{"compound": "Hf2Se", "system": "(0001) film, about 12 Å thick, with Sn for the outermost Hf", "method": "DFT (PBEsol)", "density of states within about 0.2 eV of the Fermi level [states/eV per atom]": 0.426}